* tetragonal Ti4NbMoNi2 intermetallic [P4/mmm]: DFT (PBEsol) volume 15 Å³ per atom
* monoclinic NiSeBr [C2/m], in the unit cell of PdSeBr: TPSSh calculated band gap 1.1 eV